BiInPt2Ti2 in I-42d / DFT-r2SCAN / rms displacement along one axis at 298 K (Ti) 0.073 Å / rms displacement along one axis at 298 K (Pt) 0.073 Å / rms displacement along one axis at 298 K (In) 0.077 Å / rms displacement along one axis at 298 K (Bi) 0.074 Å
SiO2 in Cc, electrons / r2SCAN + spin-orbit coupling / Seebeck coefficient at 300 K (doping 1e+18 per cm³) -418 μV/K / Seebeck coefficient at 300 K (doping 1e+19 per cm³) -226 μV/K / Seebeck coefficient at 300 K (doping 1e+20 per cm³) -75 μV/K